DFT results

isolated slab with 8 metal-atom layers built from bulk ferroelectric Pca21 HfO$_2$ in the (101) orientation, polar axis ∥ c, 1 × (O → N at the P+ surface, O → F at the P− surface)/36 Å²
functional: one-shot HSE06 on r²SCAN+rVV10 orbitals and geometries
remark: not checked against measurements; the k-mesh can miss a band edge
electron affinity from the bulk CBM at the positive polar surface: 1.46 eV
EA (bulk band edge, negative polar face): 2.19 eV

a free-standing (-101) film of 8 cation layers cut from monoclinic (P21/c) Hf0.5Zr0.5O2, Hf and Zr in alternate planes, with 3 × (O replaced by NH) on each face per 35 Å² cell
functional: one-shot HSE06 on r²SCAN+rVV10 orbitals and geometries
remark: not checked against measurements; sensitive to the arrangement of H; the k-mesh can miss a band edge
E$_{vac}$ − E$_{CBM}$(bulk) averaged over both faces: 0.75 eV

isolated slab with 4 metal-atom layers built from bulk ferroelectric Pca21 ZrO$_2$ in the (010) orientation, P ∥ c, 2 × (O → 2 F) per face, 27 Å² cell
functional: HSE06 on r²SCAN+rVV10 geometries
remark: not checked against measurements; it may have no barrier to the lower form; only metastable; the k-mesh can miss a band edge
bulk-based electron affinity of the surface with the higher vacuum level: 5.16 eV
bulk-referenced electron affinity (lower-vacuum-level side): 3.25 eV

I41/amd TiO$_2$ (anatase) as a freestanding (001) slab 4 cation layers thick, unpassivated
functional: HSE06 on r²SCAN+rVV10 geometries
remark: not checked against measurements; the k-mesh can miss a band edge
E$_{vac}$ − E$_{CBM}$(bulk) averaged over both faces: 4.27 eV